DFT results

Q: What does r²SCAN+rVV10 give for AuCs2NbS4 in Fddd?
A: The DOS effective mass md* of the conduction band is 1.8 m₀, the effective density of states for electrons at T = 300 K is 5.9e+19 cm^-3, the CB1–CB2 separation is 0.06 eV, the hole eff. mass is 1.5 m₀, the hole DOS mass mdh is 2.4 m₀ and the valence-band effective DOS at 300 K is 9.1e+19 cm^-3.

Task: estimate the r²SCAN+U result for O8P2SrVZn in P-1.
Answer: DOS effective mass md* of the conduction band 0.53 m₀, effective density of states for electrons at T = 300 K 9.6e+18 cm^-3, energy offset of the next same-spin conduction band 1.38 eV, hole DOS mass mdh 22 m₀, valence-band effective DOS at 300 K 2.5e+21 cm^-3 and splitting between the top valence band and the next same-spin band 0.09 eV

Task: estimate the r²SCAN+U result for V3O4F2 in C2/m.
Answer: DOS effective mass md* of the conduction band 4.4 m₀, effective density of states for electrons at T = 300 K 2.3e+20 cm^-3, energy offset of the next same-spin conduction band 0.05 eV, energy of the opposite-spin conduction band minimum above the CBM 0.43 eV, hole eff. mass 2.4 m₀ and hole DOS mass mdh 3.4 m₀

Q: What does r²SCAN+rVV10 give for BiLiO2 in P4/nmm?
A: The DOS effective mass md* of the conduction band is 0.88 m₀, the effective density of states for electrons at T = 300 K is 2.1e+19 cm^-3, the CB1–CB2 separation is 0.00 eV, the hole eff. mass is 0.39 m₀, the hole DOS mass mdh is 2.7 m₀ and the valence-band effective DOS at 300 K is 1.1e+20 cm^-3.

Q: What does r²SCAN+rVV10 give for AmCs2I6Na in Fm-3m?
A: The DOS effective mass md* of the conduction band is 1.7 m₀, the effective density of states for electrons at T = 300 K is 5.4e+19 cm^-3, the energy offset of the next same-spin conduction band is 3.24 eV, the energy of the opposite-spin conduction band minimum above the CBM is 2.84 eV, the hole eff. mass is 2.1 m₀ and the hole DOS mass mdh is 3.7 m₀.

Task: estimate the r²SCAN result for BaH4MgNi in P213.
Answer: DOS effective mass md* of the conduction band 3.9 m₀, effective density of states for electrons at T = 300 K 1.9e+20 cm^-3, CB1–CB2 separation 0.00 eV, hole eff. mass 3.1 m₀, hole DOS mass mdh 9.3 m₀ and valence-band effective DOS at 300 K 7.1e+20 cm^-3

Task: estimate the r²SCAN result for Ti2O(PO4)2·2H2O in P-1.
Answer: DOS effective mass md* of the conduction band 8.5 m₀, effective density of states for electrons at T = 300 K 6.3e+20 cm^-3, CB1–CB2 separation 0.01 eV, hole eff. mass 3.5 m₀, hole DOS mass mdh 3.6 m₀ and valence-band effective DOS at 300 K 1.7e+20 cm^-3

Q: What does r²SCAN give for Na4In3RuO8 in R-3m?
A: The DOS effective mass md* of the conduction band is 0.50 m₀, the effective density of states for electrons at T = 300 K is 9e+18 cm^-3, the energy offset of the next same-spin conduction band is 0.86 eV, the energy of the opposite-spin conduction band minimum above the CBM is 0.58 eV, the hole eff. mass is 4.7 m₀ and the hole DOS mass mdh is 6.2 m₀.

Q: What does r²SCAN give for FeS14Si2Y6 in P3?
A: The DOS effective mass md* of the conduction band is 9.2 m₀, the effective density of states for electrons at T = 300 K is 7e+20 cm^-3, the energy offset of the next same-spin conduction band is 0.23 eV, the hole DOS mass mdh is 12 m₀, the valence-band effective DOS at 300 K is 9.8e+20 cm^-3 and the splitting between the top valence band and the next same-spin band is 0.56 eV.

Task: estimate the r²SCAN result for NaSSeTa in P63mc.
Answer: DOS effective mass md* of the conduction band 1.9 m₀, effective density of states for electrons at T = 300 K 6.4e+19 cm^-3, CB1–CB2 separation 0.69 eV, hole eff. mass 0.66 m₀, hole DOS mass mdh 0.68 m₀ and valence-band effective DOS at 300 K 1.4e+19 cm^-3

Task: estimate the r²SCAN result for Na5AgF6 in C2/m.
Answer: DOS effective mass md* of the conduction band 0.61 m₀, effective density of states for electrons at T = 300 K 1.2e+19 cm^-3, CB1–CB2 separation 4.55 eV, hole eff. mass 19 m₀, hole DOS mass mdh 24 m₀ and valence-band effective DOS at 300 K 2.9e+21 cm^-3

Task: estimate the r²SCAN result for chalcopyrite BCuSe2.
Answer: DOS effective mass md* of the conduction band 0.46 m₀, effective density of states for electrons at T = 300 K 7.8e+18 cm^-3, CB1–CB2 separation 0.57 eV, hole eff. mass 0.57 m₀, hole DOS mass mdh 0.56 m₀ and valence-band effective DOS at 300 K 1.1e+19 cm^-3

Task: estimate the r²SCAN+rVV10 result for Br8Ca3In2 in C2/m.
Answer: DOS effective mass md* of the conduction band 0.69 m₀, effective density of states for electrons at T = 300 K 1.5e+19 cm^-3, CB1–CB2 separation 0.18 eV, hole eff. mass 1.9 m₀, hole DOS mass mdh 3.9 m₀ and valence-band effective DOS at 300 K 2e+20 cm^-3

Q: What does r²SCAN give for LaIrSe3 in Pnma?
A: The DOS effective mass md* of the conduction band is 0.74 m₀, the effective density of states for electrons at T = 300 K is 1.6e+19 cm^-3, the CB1–CB2 separation is 0.17 eV, the hole eff. mass is 0.99 m₀, the hole DOS mass mdh is 2.2 m₀ and the valence-band effective DOS at 300 K is 8e+19 cm^-3.

Task: estimate the r²SCAN+rVV10 result for SmOI in P4/nmm.
Answer: DOS effective mass md* of the conduction band 4.9 m₀, effective density of states for electrons at T = 300 K 2.7e+20 cm^-3, CB1–CB2 separation 0.00 eV, hole eff. mass 0.79 m₀, hole DOS mass mdh 4.0 m₀ and valence-band effective DOS at 300 K 2e+20 cm^-3

Q: What does r²SCAN+rVV10 give for Fr2LiSbCl6 in Fm-3m?
A: The DOS effective mass md* of the conduction band is 2.2 m₀, the effective density of states for electrons at T = 300 K is 8.3e+19 cm^-3, the CB1–CB2 separation is 0.43 eV, the hole eff. mass is 1.5 m₀, the hole DOS mass mdh is 5.7 m₀ and the valence-band effective DOS at 300 K is 3.4e+20 cm^-3.

Q: What does r²SCAN+U give for Li6MnFe2O6 in C2/m?
A: The DOS effective mass md* of the conduction band is 6.5 m₀, the effective density of states for electrons at T = 300 K is 4.2e+20 cm^-3, the energy offset of the next same-spin conduction band is 0.00 eV, the energy of the opposite-spin conduction band minimum above the CBM is 0.16 eV, the hole eff. mass is 9.2 m₀ and the hole DOS mass mdh is 14 m₀.

Task: estimate the r²SCAN result for BiO6PdTe in P-31c.
Answer: DOS effective mass md* of the conduction band 0.96 m₀, effective density of states for electrons at T = 300 K 2.3e+19 cm^-3, energy offset of the next same-spin conduction band 0.50 eV, hole eff. mass 5.9 m₀, hole DOS mass mdh 5.9 m₀ and valence-band effective DOS at 300 K 3.6e+20 cm^-3

Q: What does r²SCAN+rVV10 give for C12H10O2S2 in P21/c?
A: The DOS effective mass md* of the conduction band is 5.3 m₀, the effective density of states for electrons at T = 300 K is 3e+20 cm^-3, the CB1–CB2 separation is 0.00 eV, the hole eff. mass is 6.9 m₀, the hole DOS mass mdh is 6.3 m₀ and the valence-band effective DOS at 300 K is 4e+20 cm^-3.

Task: estimate the r²SCAN result for BaMnO6Pt in P312.
Answer: DOS effective mass md* of the conduction band 3.7 m₀, effective density of states for electrons at T = 300 K 1.8e+20 cm^-3, energy offset of the next same-spin conduction band 0.00 eV, hole eff. mass 9.5 m₀, hole DOS mass mdh 9.8 m₀ and valence-band effective DOS at 300 K 7.7e+20 cm^-3

Q: What does r²SCAN give for Ba2FN in R-3m?
A: The DOS effective mass md* of the conduction band is 1.3 m₀, the effective density of states for electrons at T = 300 K is 3.7e+19 cm^-3, the CB1–CB2 separation is 2.58 eV, the hole eff. mass is 4.5 m₀, the hole DOS mass mdh is 13 m₀ and the valence-band effective DOS at 300 K is 1.1e+21 cm^-3.

Task: estimate the r²SCAN+rVV10 result for KSeTeY in R3m.
Answer: DOS effective mass md* of the conduction band 1.4 m₀, effective density of states for electrons at T = 300 K 4.3e+19 cm^-3, CB1–CB2 separation 1.99 eV, hole eff. mass 0.63 m₀, hole DOS mass mdh 1.3 m₀ and valence-band effective DOS at 300 K 3.5e+19 cm^-3

Task: estimate the r²SCAN result for AlHO5S in C2/c.
Answer: DOS effective mass md* of the conduction band 0.49 m₀, effective density of states for electrons at T = 300 K 8.7e+18 cm^-3, CB1–CB2 separation 1.53 eV, hole eff. mass 2.8 m₀, hole DOS mass mdh 6.1 m₀ and valence-band effective DOS at 300 K 3.7e+20 cm^-3

Task: estimate the r²SCAN+rVV10 result for C4H9NaO7 in P-1.
Answer: DOS effective mass md* of the conduction band 4.7 m₀, effective density of states for electrons at T = 300 K 2.5e+20 cm^-3, CB1–CB2 separation 0.63 eV, hole DOS mass mdh 27 m₀, valence-band effective DOS at 300 K 3.6e+21 cm^-3 and ΔE(VB1–VB2) 0.00 eV